Computed values

formula, symmetry, case, method, remark, "activation energy for Si-vacancy-mediated diffusion at equilibrium under Ta-rich conditions, referenced to the most stable site [eV]", "equilibrium Ea for Si-vacancy-assisted diffusion from the ground-state site, Si-rich [eV]"
TaSi2, P6222, "Mg solute, chemical potentials bounded by the elemental phases or spontaneous vacancy formation, competing compounds not considered", optB86b-vdW on r2SCAN geometries, the same calculation in r2SCAN missed its lab check, 2.10, 2.84